Computed values

crystal; space group; method; ΔEf [eV/atom]
Hf2Zr3Ti2N7; C2/m, #12; DFT-PBEsol; -1.94
Sr2SnZrO6; Fm-3m, #225; SevenNet-0+D3(BJ) (machine-learned potential); -2.86
WReS2Te2; P-6m2, #187; r²SCAN+D3(BJ); -0.20
In2AlP2Sb; P3m1, #156; revPBE+D3(BJ); -0.10